SrPt$_5$Ga$_3$ [Cmcm] by r2SCAN => resistivity times mean free path along worst axis 29.5 ×10⁻¹⁶ Ω m²
Y2PdSi3 [P6/mmm] by r2SCAN => resistivity times mean free path along worst axis 23.1 ×10⁻¹⁶ Ω m²
SrPd$_2$Sb [Pna2$_1$] by r2SCAN => resistivity times mean free path along worst axis 76.9 ×10⁻¹⁶ Ω m²
ZrTaSn [I4/mmm] by r2SCAN => resistivity times mean free path along worst axis 20.7 ×10⁻¹⁶ Ω m²
ZrFeIn$_5$ [P4/mmm] by r2SCAN => resistivity times mean free path along worst axis 24.8 ×10⁻¹⁶ Ω m²
SrAg$_2$In$_2$ [I4/mmm] by r2SCAN => resistivity times mean free path along worst axis 16.1 ×10⁻¹⁶ Ω m²
CaTiNbIr2 [I-4m2] by r2SCAN => resistivity times mean free path along worst axis 19.5 ×10⁻¹⁶ Ω m²
BaIr$_2$PdGa$_4$ [R$\bar{3}$m] by r2SCAN => resistivity times mean free path along worst axis 61.5 ×10⁻¹⁶ Ω m²
Mg$_2$PdGa [P6$_3$/mmc] by r2SCAN => resistivity times mean free path along worst axis 29.5 ×10⁻¹⁶ Ω m²
HfAuIn2 [P4/mmm] by r2SCAN => resistivity times mean free path along worst axis 16.6 ×10⁻¹⁶ Ω m²
W$_2$Ni$_3$Ir$_4$ [C2/m] by r2SCAN => resistivity times mean free path along worst axis 11.8 ×10⁻¹⁶ Ω m²
Hf$_2$SnSb$_3$ [P$\bar{4}$m2] by r2SCAN => resistivity times mean free path along worst axis 53.2 ×10⁻¹⁶ Ω m²
La$_5$Ag$_3$ [P6$_3$/mcm] by r2SCAN => resistivity times mean free path along worst axis 37.9 ×10⁻¹⁶ Ω m²
Sr$_3$Pd$_4$In$_4$ [Immm] by r2SCAN => resistivity times mean free path along worst axis 30.7 ×10⁻¹⁶ Ω m²
Y$_3$ScIn$_2$ [Cmmm] by r2SCAN => resistivity times mean free path along worst axis 35.4 ×10⁻¹⁶ Ω m²
Mg4Pd3Pt [R-3m] by r2SCAN => resistivity times mean free path along worst axis 10.5 ×10⁻¹⁶ Ω m²
YTaN$_2$ [R$\bar{3}$m] by r2SCAN => resistivity times mean free path along worst axis 14.8 ×10⁻¹⁶ Ω m²
TiPdZn$_6$ [Amm2] by r2SCAN => resistivity times mean free path along worst axis 33.7 ×10⁻¹⁶ Ω m²
La$_3$Zn$_3$Ga$_8$ [C2/m] by r2SCAN => resistivity times mean free path along worst axis 28.9 ×10⁻¹⁶ Ω m²
Ag$_6$Au [R$\bar{3}$m] by r2SCAN => resistivity times mean free path along worst axis 10.4 ×10⁻¹⁶ Ω m²
ErAgPb [P-62m] by r2SCAN => resistivity times mean free path along worst axis 132 ×10⁻¹⁶ Ω m²
Ca$_2$CuAu$_7$ [P$\bar{4}$m2] by r2SCAN => resistivity times mean free path along worst axis 22.7 ×10⁻¹⁶ Ω m²
Er$_5$Si$_3$ [P6$_3$/mcm] by r2SCAN => resistivity times mean free path along worst axis 45.1 ×10⁻¹⁶ Ω m²
Ti$_{12}$TaSn$_3$ [Pmmm] by r2SCAN => resistivity times mean free path along worst axis 32.7 ×10⁻¹⁶ Ω m², spin polarisation of current 27 %